When Ba9In4 (space group I4/m) is calculated with DFT-LDA (remark: doubtful: it includes the strain energy of another functional's geometry), the E_form is -0.34 eV/atom.